According to OFR2, K4CdCl6 in R-3c (+3% biaxial strain in the (0001) plane, other dimensions held) has a computed minimum vertical band gap of 4.186 eV.